1. low-density a-InGaZnO4 model with ρ = 5.24 g·cm⁻³, O atom (bonded to 1 In, 1 Ga and 2 Zn; 3.61 Å from the defect) at interstitial H (charge -1; as a hydroxyl; nearest metals Ga at 2.5 Å, Ga at 2.7 Å, In at 2.7 Å, Ga at 3.3 Å and Zn at 3.3 Å): r2SCAN meta-GGA (remark: such values missed their lab check; a learned potential made the glass; metals trap two of the electrons, and in HSE06 such forms are almost never as stable as charge +1; includes a lasting rearrangement of the glass) ¹⁷O quadrupolar coupling constant C_Q 2.43 MHz, electric field gradient asymmetry parameter 0.54